ordered Mo0.5W0.5Pt2Pd2 (P2/m), m/n superlattice, m = 1, n = 1 by DFT-PBEsol → electronic DOS in a window of about ±0.4 eV centered on the Fermi energy 0.774 states/eV per atom
SrRhNiBiSb (P4/nmm), m/n superlattice, m = 1, n = 1 by TPSS → electronic DOS in a window of about ±0.4 eV centered on the Fermi energy 0.651 states/eV per atom
FeCo2Ni2 (P4/m), 1 + 1 superlattice by DFT-PBEsol → electronic DOS in a window of about ±0.4 eV centered on the Fermi energy 1.064 states/eV per atom, spin polarization near the Fermi level -55.30 %, maximum site-projected spin moment 2.654 μ_B
AgAu (P4/nmm), 2 + 2 superlattice by WC → electronic DOS in a window of about ±0.4 eV centered on the Fermi energy 0.281 states/eV per atom
hafnium tantalum silicide HfTaSi (Ima2) by DFT-r2SCAN → electronic DOS in a window of about ±0.4 eV centered on the Fermi energy 0.484 states/eV per atom
TiCo2Rh (P4/mmm) by DFT (LDA) → electronic DOS in a window of about ±0.4 eV centered on the Fermi energy 1.234 states/eV per atom
Mg-Co-Ni-In compound MgCoNiIn (F-43m) by DFT-r2SCAN → electronic DOS in a window of about ±0.4 eV centered on the Fermi energy 0.511 states/eV per atom, spin polarization near the Fermi level -20.39 %, maximum site-projected spin moment 1.459 μ_B
molybdenum phosphide MoP (P6_3/mmc) by DFT (LDA) → electronic DOS in a window of about ±0.4 eV centered on the Fermi energy 0.407 states/eV per atom
Nb2NiRu (P4/mmm), 1 + 1 superlattice by SCAN → electronic DOS in a window of about ±0.4 eV centered on the Fermi energy 0.873 states/eV per atom
ordered Sc2MnFeSi1.5Ge0.5 (Pm), m/n superlattice, m = 2, n = 2 by DFT-PBEsol → electronic DOS in a window of about ±0.4 eV centered on the Fermi energy 0.760 states/eV per atom, spin polarization near the Fermi level -10.08 %, maximum site-projected spin moment 1.579 μ_B
Zr2Sc2Co3Ga (P4mm), 2 + 2 superlattice by LDA (VWN) → electronic DOS in a window of about ±0.4 eV centered on the Fermi energy 0.764 states/eV per atom, spin polarization near the Fermi level 2.23 %, maximum site-projected spin moment 0.527 μ_B
Pt-Ag-In compound Pt2AgIn (P4/mmm) by v2-sregTM → electronic DOS in a window of about ±0.4 eV centered on the Fermi energy 0.277 states/eV per atom
AgLaPdPtAl2 (P2/m), 1 + 1 superlattice by r2SCAN+SOC → electronic DOS in a window of about ±0.4 eV centered on the Fermi energy 0.477 states/eV per atom
hcp Ag (P63/mmc) by DFT-r2SCAN → electronic DOS in a window of about ±0.4 eV centered on the Fermi energy 0.265 states/eV per atom, shear modulus (VRH average) 30.18 GPa, polycrystalline Young's modulus (Hill) 82.44 GPa, elastic constant C11 142.6 GPa, elastic constant C12 88.63 GPa, elastic constant C13 72.30 GPa; vs experiment: Ag (fcc, Fm-3m): shear modulus 29 GPa, Young's modulus 83 GPa
Ru2BC (P-6m2), m/n superlattice, m = 1, n = 1 by MS-PBEl → electronic DOS in a window of about ±0.4 eV centered on the Fermi energy 0.334 states/eV per atom
barium scandium nitride BaScN3 (Pm-3m) by DFT-PBEsol → electronic DOS in a window of about ±0.4 eV centered on the Fermi energy 1.049 states/eV per atom, largest normal-mode wavenumber at the simulation cell's Brillouin-zone center 566.7 cm-1
terbium copper indium carbide Tb2CuInC (P4/mmm) by DFT-HSE06 → electronic DOS in a window of about ±0.4 eV centered on the Fermi energy 0.498 states/eV per atom, spin polarization near the Fermi level 1.38 %, maximum site-projected spin moment 6.047 μ_B
Pt-Cu compound PtCu3 (R-3m) by DFT-PBEsol → electronic DOS in a window of about ±0.4 eV centered on the Fermi energy 0.340 states/eV per atom
NbSiC2 (Pmc21) by WC → electronic DOS in a window of about ±0.4 eV centered on the Fermi energy 0.375 states/eV per atom
yttrium gallium antimonide YGa2Sb (P4/mmm) by DFT-PBEsol → electronic DOS in a window of about ±0.4 eV centered on the Fermi energy 0.379 states/eV per atom
Fe-Al compound Fe3Al (Pm-3n) by optPBE-vdW → electronic DOS in a window of about ±0.4 eV centered on the Fermi energy 0.751 states/eV per atom, spin polarization near the Fermi level -12.74 %, maximum site-projected spin moment 2.196 μ_B, MAE per atom (> 0 for easy axis) 0.000 meV atom⁻¹, magnetocrystalline anisotropy energy density (positive for an easy axis) 0.000 MJ/m³, μ_orb of the most magnetic element 0.057 μ_B; vs experiment: Fe3Al (D03, Fm-3m): magnetic anisotropy constant -0.008 MJ/m³ (300 K, ordered); Fe3Al (bcc, CsCl superlattice): ordered moment 2.14 μB (for Fe, Fe II site)
palladium nickel silicide PdNiSi (P4/nmm) by DFT-PBEsol → electronic DOS in a window of about ±0.4 eV centered on the Fermi energy 0.178 states/eV per atom
Ta-Ti-W compound TaTiW2 (Pmmm), m/n superlattice, m = 3, n = 3 by DFT-r2SCAN → electronic DOS in a window of about ±0.4 eV centered on the Fermi energy 1.132 states/eV per atom
CsRbCd2Sb2 (P4mm) by DFT-PBEsol → electronic DOS in a window of about ±0.4 eV centered on the Fermi energy 0.110 states/eV per atom, shear modulus (VRH average) 10.37 GPa, polycrystalline Young's modulus (Hill) 26.46 GPa, elastic constant C11 43.55 GPa, elastic constant C12 10.00 GPa, elastic constant C13 12.34 GPa